First-principles data

1. AuBiO2 in C2/m, neutral Au vacancy (site 2 of 2), 32-atom cell, from the pure elements: DFT (r2SCAN) E_form 0.91 eV
2. rhombohedral Ti₂W₂C₃ in No. 160, neutral carbon vacancy (V_C) (next to 6 Ti), 28-atom supercell, referenced to the pure elements: DFT (PBEsol) E_form 1.63 eV
3. ScTi5Co6 in Immm, neutral Ti vacancy (site 1 of 3), 24-atom cell, from the pure elements: DFT (PBEsol) E_form 1.80 eV
4. monoclinic ScInGa₂N₄ in No. 12, neutral gallium vacancy (V_Ga), 32-atom supercell, referenced to the pure elements: r2SCAN-L (remark: doubtful: it includes the strain energy of another functional's geometry) E_form 4.99 eV
5. hexagonal ScAg₃Al₂ in No. 194, neutral aluminum on the scandium site (Al_Sc), 36-atom supercell, referenced to the pure elements: OFR2 (remark: doubtful: it includes the strain energy of another functional's geometry) E_form 1.82 eV
6. monoclinic SnSiGe₂ in No. 6, neutral tin on the germanium site (Sn_Ge) (next to 3 Ge and 1 Sn), 32-atom supercell, referenced to the pure elements: optB88-vdW (remark: doubtful: it includes the strain energy of another functional's geometry) E_form 0.22 eV
7. monoclinic RbNaCuAs in No. 11, neutral copper on the arsenic site (Cu_As), 32-atom supercell, referenced to the pure elements: r2SCAN+SOC (remark: doubtful: it includes the strain energy of another functional's geometry) E_form 3.86 eV
8. triclinic Ba₃Pt₄Zn₇ in No. 2, neutral zinc self-interstitial (Znᵢ), 28-atom supercell, referenced to the pure elements: DFT (PBEsol) E_form 0.49 eV
9. trigonal Mg₃Y₃IrCuZn in No. 143, neutral interstitial oxygen (Oᵢ), 27-atom supercell, referenced to the pure elements: MACE-MPA-0 (machine-learned potential) E_form -4.47 eV
10. monoclinic Tl₅Br₃I₂ in No. 12, neutral thallium vacancy (V_Tl) (next to 4 Br, 2 I and 1 Tl), 30-atom supercell, referenced to the pure elements: MACE-MPA-0 (machine-learned potential) E_form 1.55 eV
11. monoclinic In₄AsSb₃ in No. 6, neutral antimony self-interstitial (Sbᵢ), 32-atom supercell, referenced to the pure elements: hybrid DFT (HSE06) (remark: doubtful: it includes the strain energy of another functional's geometry) E_form 2.27 eV
12. trigonal K₃ZrNb₂O₉ in No. 164, neutral interstitial nitrogen (Nᵢ), 30-atom supercell, referenced to the pure elements: hybrid DFT (HSE06) (remark: doubtful: it includes the strain energy of another functional's geometry) E_form 0.39 eV
13. orthorhombic MgRuAs in No. 62, neutral magnesium on the ruthenium site (Mg_Ru), 24-atom supercell, referenced to the pure elements: MACE-MPA-0 (machine-learned potential) E_form 0.63 eV
14. monoclinic Ge₇S₂SeTe₄ in No. 8, neutral sulfur on the germanium site (S_Ge) (site 7 of 7), 42-atom supercell, referenced to the pure elements: DFT (LDA) (remark: doubtful: it includes the strain energy of another functional's geometry) E_form 0.93 eV
15. Y4TeSe2 in R-3m, neutral Se vacancy, 28-atom cell, from the pure elements: DFT (r2SCAN) E_form 4.58 eV
16. monoclinic Sr₂Ga₂Ge in No. 12, neutral strontium self-interstitial (Srᵢ), 30-atom supercell, referenced to the pure elements: hybrid DFT (HSE06) (remark: doubtful: it includes the strain energy of another functional's geometry) E_form 2.12 eV